{"formula": "HfCo3B2", "sg": "P6/mmm", "case": "structure optimized with r2SCAN", "xc": "HSE06 + Boltzmann transport with a constant mean free path", "remark": "the same calculation in r2SCAN missed its lab check; the lattice has imaginary phonons at 295 K in one or more functionals; so anisotropic that a polycrystal's value can lie far from the mean", "ordinary low-field Hall coefficient R_H for B ∥ a at 295 K (negative for electrons) [×10⁻¹⁰ m³/C]": -0.009, "low-field ordinary Hall coefficient R_H at 295 K for B ∥ c [×10⁻¹⁰ m³/C]": 2.51, "direction-averaged ordinary low-field Hall coefficient R_H at 295 K (negative for electrons) [×10⁻¹⁰ m³/C]": 0.829}
{"formula": "Cr3Si-type Nb3Al", "case": "structure optimized with r2SCAN", "xc": "r2SCAN + Boltzmann transport with a constant relaxation time", "remark": "this method missed its lab check on Hall coefficients for a constant mean free path; the lattice has imaginary phonons at 295 K in one or more functionals", "weak-field ordinary Hall coefficient at 295 K [×10⁻¹⁰ m³/C]": -1.13}
{"formula": "Li5In4", "sg": "P-3m1", "case": "structure optimized with r2SCAN", "xc": "HSE06 + Boltzmann transport with a constant mean free path", "remark": "the same calculation in r2SCAN missed its lab check", "ordinary low-field Hall coefficient R_H for B ∥ a at 295 K (negative for electrons) [×10⁻¹⁰ m³/C]": 5.69, "low-field ordinary Hall coefficient R_H at 295 K for B ∥ c [×10⁻¹⁰ m³/C]": 11.9, "direction-averaged ordinary low-field Hall coefficient R_H at 295 K (negative for electrons) [×10⁻¹⁰ m³/C]": 7.76}
{"formula": "Y5Pt3", "sg": "P6_3/mcm", "case": "structure optimized with r2SCAN", "xc": "PBEsol + Boltzmann transport with a constant mean free path", "remark": "the same calculation in r2SCAN missed its lab check; the mean Hall coefficient's sign depends on the scattering that is assumed; so anisotropic that a polycrystal's value can lie far from the mean", "ordinary low-field Hall coefficient R_H for B ∥ a at 295 K (negative for electrons) [×10⁻¹⁰ m³/C]": 0.314, "low-field ordinary Hall coefficient R_H at 295 K for B ∥ c [×10⁻¹⁰ m³/C]": -1.57, "direction-averaged ordinary low-field Hall coefficient R_H at 295 K (negative for electrons) [×10⁻¹⁰ m³/C]": -0.313}